Calculated properties

[PBEsol+DMFT] tetragonal ordered Cs1.5Na0.5LaRuO6 [P-4m2]: largest screened d-shell local moment in the paramagnetic phase = 0.525 Bohr magnetons, maximum equal-time d-shell moment = 1.764 Bohr magnetons, quasiparticle mass enhancement = 1.276
[DFT-LDA] trigonal Mg2SrF6(11-20) surface [P-31m], 10.5 Å film (remark: doubtful: it includes the strain energy of another functional's geometry): surface energy per unit area = 0.97 J/m2
[SOGGA11] Ca2Cu4Zn3Al [P-4m2]: density of electronic states g(E) within roughly 0.4 eV on either side of the Fermi level = 0.447 states/eV per atom
[r²SCAN] hexagonal PtRu4 [P63/mmc]: mean atomic volume = 13.9 A^3/atom
[N12] ScGeTe3, substitutional I impurity at the Te site (next to 3 Ge and 3 Sc) in a sheet, 1 in 12: work function Φ = 5.02 eV
[GGA-PBEsol] cubic ordered Ta0.75Nb0.25Mo [Im-3m]: bulk modulus K = 245 GPa
[HISS] monoclinic AgNCO [P21/m], sheet, 3 layers: IP = 8.71 eV
[GGA-PBEsol] trigonal Al2InPSb2(11-20) surface [P3m1], 10.7 Å film: surface energy per unit area = 0.44 J/m2
[GGA-PBEsol] orthorhombic CsIO3 [Pmn21]: bulk modulus K = 24 GPa
[HSE] tetragonal ordered Zr0.5Ti1.5Mn [P4/mmm], substitutional vanadium impurity at the Mn site, 1 in 8: density of electronic states g(E) within roughly 0.4 eV on either side of the Fermi level = 0.715 states/eV per atom, degree of spin polarisation around E_F = -31.93 %, M_tot per cell = 7.368 Bohr magnetons, max. atomic spin moment m_s = 3.523 Bohr magnetons
[HSE] monoclinic Sn2Pb5Cd3Se4Te6 [C2] (remark: doubtful: it includes the strain energy of another functional's geometry): formation energy per atom = -0.44 eV atom⁻¹
[BEEF-vdW] rhombohedral BiSb2Te4 [R-3m], sheet, 1 layer (remark: doubtful: differences from other cells or methods may come from unequal k-meshes, smearings or other settings): energy of cleavage = 0.22 J/m2
[r²SCAN] WZ AlAs(11-20) surface, 14.0 Å film: average nearest-neighbor distance ⟨d_NN⟩ = 2.433 Å, distance between the top and bottom atomic planes of the slab = 12.40 Å, smallest interatomic separation = 2.392 Å
[GGA-PBEsol] VNiGa [P63/mmc], (11-20) surface, 6.2 Å film: density of electronic states g(E) within roughly 0.2 eV on either side of the Fermi level = 0.881 states/eV per atom
[HISS] monoclinic Y6BS5(100) surface [C2/m], 9.4 Å film (remark: doubtful: it includes the strain energy of another functional's geometry): surface energy per unit area = 1.29 J/m2
[r²SCAN] orthorhombic AuMg2 [Pnma]: density of electronic states g(E) within roughly 0.4 eV on either side of the Fermi level = 0.314 states/eV per atom